First-principles data

SnBiAg₂Se₄ [#160] by r2SCAN → Ag 4d electron count per atom (filled states) 9.8, centroid of the occupied Ag 4d PDOS (E_F = 0) -3.64 eV, Bi 6s electron count per atom (filled states) 2.0, centroid of the occupied Bi 6s PDOS (E_F = 0) -10.74 eV, Bi 6p electron count per atom (filled states) 2.4, Sn 5s electron count per atom (filled states) 1.8
RhLa₈Sb₂ [#12] by r2SCAN → mean Bader charge on lanthanum atoms 0.70 e, mean Bader charge on rhodium atoms -2.02 e, mean Bader charge on antimony atoms -1.78 e
AlAgS₂ [#156] by r2SCAN → m_h (∥ ab) 0.83 m_e, m_h* along c 1.2 m_e
Cs8Br3Cl4F [C2/m] by r²SCAN+rVV10 → Cs 5p electron count per atom (filled states) 6.0, occupied Cs 5p band center relative to the valence band maximum -6.22 eV, Br 4p electron count per atom (filled states) 5.8, occupied Br 4p band center relative to the valence band maximum -0.33 eV, Cl 3p electron count per atom (filled states) 5.8, occupied Cl 3p band center relative to the valence band maximum -0.63 eV
SnGaPt₂ [#187] by r2SCAN → DOS at the Fermi level (SOC included) 0.35 per eV per atom
Y₄Se₃S₂ [#12] by r²SCAN+rVV10 → electric field gradient V_zz at S 0.34 ×10²¹ V/m², asymmetry parameter η of the S EFG tensor 0.72, absolute value of the nuclear quadrupole coupling constant of sulfur 0.577 MHz, highest NQR transition frequency for S 0.312 MHz
Mg₄ScY [#216] by r2SCAN → imaginary part of the dielectric constant due to interband transitions at 0.5 eV 90, imaginary part of the dielectric constant due to interband transitions at 0.75 eV 61, imaginary part of the dielectric constant due to interband transitions at 1 eV 29, imaginary part of the dielectric constant due to interband transitions at 1.25 eV 15, imaginary part of the dielectric constant due to interband transitions at 1.5 eV 8.5, imaginary part of the dielectric constant due to interband transitions at 2 eV 12
Li₂GeWO₆ [#146] by r²SCAN shifted to the HSE06 gap → n(0) 2.03, ε_∞ 4.14, optical constant n at 589 nm 2.09, static electronic birefringence 0.179, birefringence Δn at 589 nm 0.201, Abbe value 26